Computed values

When Co₆Cr₂Ge₃Mn (space group C2/m) is calculated with N12 (remark: doubtful: it includes the strain energy of another functional's geometry), the MnCo₂Ge–CrCo₂Ge mixing energy (P4/mmm endmembers as reference) is 3.050 meV/atom.